rhombohedral ordered PbTe$_{0.5}$S$_{0.5}$ (R-3m, No. 166) by PBEsol → ρ$_{calc}$ 8.172 g cm⁻³, mean nearest-neighbour distance 3.028 Å, a 4.356 Å, c lattice constant 21.30 Å, mean bond length between the Pb site and its 6 nearest neighbours 3.082 Å
rhombohedral SbFeO$_{3}$ (R3m, No. 160) by PBEsol (remark: not the ground state) → ρ$_{calc}$ 6.230 g cm⁻³, mean nearest-neighbour distance 1.955 Å, a 5.471 Å, c lattice constant 6.960 Å, mean bond length between the Sb site and its 3 nearest neighbours 2.086 Å
monoclinic FeCo$_{2}$PdB$_{4}$ (Pm, No. 6) by PBEsol → ρ$_{calc}$ 8.188 g cm⁻³, mean nearest-neighbour distance 1.958 Å, a 3.992 Å, b-axis lattice constant 3.088 Å, c lattice constant 5.326 Å, lattice angle β of the conventional cell 92.64 °
cubic VPtSi (F-43m, No. 216) by PBEsol → ρ$_{calc}$ 9.480 g cm⁻³, mean nearest-neighbour distance 2.498 Å, a 5.769 Å, mean bond length between the V site and its 4 nearest neighbours 2.498 Å
WGe3O8 (C2) by PBEsol → ρ$_{calc}$ 4.485 g cm⁻³, mean nearest-neighbour distance 1.776 Å, a 7.959 Å, b-axis lattice constant 6.137 Å, c lattice constant 8.041 Å, lattice angle β of the conventional cell 93.08 °
monoclinic ordered PbS$_{0.4}$Se$_{0.6}$ (C2/m, No. 12) by r2SCAN → ρ$_{calc}$ 7.841 g cm⁻³, mean nearest-neighbour distance 3.020 Å, a 14.29 Å, b-axis lattice constant 4.312 Å, c lattice constant 10.55 Å, lattice angle β of the conventional cell 119.5 °
TiO2 (Fd-3m), -0.75% biaxial strain in the (110) plane by PBEsol → ρ$_{calc}$ 1.835 g cm⁻³, mean nearest-neighbour distance 1.803 Å, minimum first-shell coordination distance d$_{min}$ of O 1.801 Å, largest O–ligand distance in the first coordination shell 1.806 Å, lattice strain perpendicular to the (110) planes 1.022 % [lab value: unstrained TiO2 (rutile, P42/mnm): density = 4.2 g/cm³]
monoclinic GeSn$_{2}$N$_{4}$ (Pm, No. 6) by PBE → ρ$_{calc}$ 5.632 g cm⁻³, mean nearest-neighbour distance 1.956 Å, a 8.575 Å, b-axis lattice constant 3.342 Å, c lattice constant 8.618 Å, lattice angle β of the conventional cell 119.1 °
Ge2BiIn3Se8 (C222) by PBE → ρ$_{calc}$ 5.969 g cm⁻³, mean nearest-neighbour distance 2.708 Å, a 8.196 Å, b-axis lattice constant 11.02 Å, c lattice constant 8.195 Å, mean bond length between the In site and its 6 nearest neighbours 2.827 Å
tetragonal ordered Ta$_{0.5}$Nb$_{0.5}$C (P4/mmm, No. 123) by PBE → ρ$_{calc}$ 11.03 g cm⁻³, mean nearest-neighbour distance 2.238 Å
beta-GaNi by PBE → ρ$_{calc}$ 8.580 g cm⁻³, mean nearest-neighbour distance 2.527 Å, a 2.918 Å, mean bond length between the Ga site and its 8 nearest neighbours 2.527 Å [lab value: a = 2.879 Å (β, CsCl type)]
Ti6NiZn (Pm-3) by PBEsol → ρ$_{calc}$ 5.706 g cm⁻³, mean nearest-neighbour distance 2.495 Å, a 4.928 Å, mean bond length between the Ti site and its 14 nearest neighbours 2.864 Å
PVSe4 (P-6m2) by PBE+D3(BJ) → ρ$_{calc}$ 5.523 g cm⁻³, mean nearest-neighbour distance 2.517 Å, a 3.288 Å, c lattice constant 12.78 Å, mean bond length between the P site and its 6 nearest neighbours 2.552 Å
monoclinic ordered Sn$_{0.25}$Ge$_{0.25}$Si$_{0.5}$O$_{2}$ (P2/m, No. 10) by PBE → ρ$_{calc}$ 5.405 g cm⁻³, mean nearest-neighbour distance 1.839 Å, a 5.777 Å, b-axis lattice constant 6.291 Å, c lattice constant 6.975 Å, lattice angle β of the conventional cell 114.5 °
zinc-blende indium antimonide (F-43m, No. 216) by PBEsol (remark: doubtful) → ρ$_{calc}$ 5.733 g cm⁻³ [lab value: density = 5.77 g/cm³ (300 K)]
NbC (P63mc) by PBEsol → ρ$_{calc}$ 7.004 g cm⁻³, mean nearest-neighbour distance 2.110 Å, a 3.647 Å, c lattice constant 12.96 Å, mean bond length between the Nb site and its 4 nearest neighbours 2.128 Å [lab value: NbC (face-centred cubic, Fm-3m): density = 7.82 g/cm³]